According to rigid-ion Morse (force field), SrZrO3 (space group R3m) (remark: doubtful) has a frequency of the lowest Γ-point optical mode (negative values denote imaginary frequencies) of 93.09 1/cm. According to PBE, wurtzite copper monobromide has a frequency of the lowest Γ-point optical mode (negative values denote imaginary frequencies) of 36.57 1/cm. At the PBE level, YSc2N3 (space group P-3m1) shows a frequency of the lowest Γ-point optical mode (negative values denote imaginary frequencies) of 144.2 1/cm. According to r²SCAN, Al4PAsSb2 (space group P3m1) (using the Ga4PAsSb2 cell parameters) has a frequency of the lowest Γ-point optical mode (negative values denote imaginary frequencies) of 44.53 1/cm. According to PET-OMat-S (machine-learned potential), Zn6SnSe7 (space group I4/mmm) has a frequency of the lowest Γ-point optical mode (negative values denote imaginary frequencies) of -76.01 1/cm. At the PBE+D3(BJ) level, ordered W0.5Mo0.5S2 (space group P-6m2) shows a frequency of the lowest Γ-point optical mode (negative values denote imaginary frequencies) of 33.16 1/cm. According to LDA, A-type Y2O3 (space group P-3m1) has a frequency of the lowest Γ-point optical mode (negative values denote imaginary frequencies) of 145.6 1/cm and a mean clamped-ion dielectric constant of 4.510. Experiment gives Y2O3 (Ia-3) an electronic permittivity of 3.64. At the r²SCAN level, ZrTaC2 (space group P4/mmm) shows a frequency of the lowest Γ-point optical mode (negative values denote imaginary frequencies) of 190.5 1/cm.